{"formula": "Be2ZnSSe2", "sg": "Cmc21", "xc": "HSE12", "calculated bandgap [eV]": 4.48}
{"formula": "Pd4InGaAl4", "sg": "C2/m", "case": "-3% uniaxial strain along [001]", "xc": "DFT-HSE06", "calculated bandgap [eV]": 0.00}
{"formula": "AlCOSc", "sg": "P6_3mc", "xc": "HSE12s", "calculated bandgap [eV]": 2.23}
{"formula": "Heusler Fe2MnSi", "case": "+2.4% shear strain between [110] and [001]", "xc": "DFT-r2SCAN", "calculated bandgap [eV]": 0.00}
{"formula": "BaSn2", "sg": "P6_3/mmc", "xc": "DFT-HSE06", "calculated bandgap [eV]": 0.00}
{"formula": "CdCu2GeSe3Te", "sg": "Cm", "xc": "r²SCANh", "calculated bandgap [eV]": 0.68}
{"formula": "α-Bi2O3", "sg": "P21/c", "case": "at 10 GPa", "xc": "DD-RSH-CAM", "calculated bandgap [eV]": 3.31, "experimental value": "Bi2O3 (P21/c) at ambient pressure: band gap 2.8 eV (approximate)"}
{"formula": "ordered Al0.25Ga0.75SF", "sg": "P3m1", "xc": "HSE06+D3(BJ)", "calculated bandgap [eV]": 4.84}
{"formula": "C2NTi3", "sg": "P-3m1", "xc": "DFT (LDA)", "calculated bandgap [eV]": 0.00}
{"formula": "RbLiZnO2", "sg": "I-4m2", "xc": "TASK", "calculated bandgap [eV]": 4.08}
{"formula": "AgCu2Ir2", "sg": "C2/m", "xc": "DFT-r2SCAN", "calculated bandgap [eV]": 0.00}
{"formula": "AuLiF6", "sg": "R-3", "xc": "PBE0", "calculated bandgap [eV]": 4.98}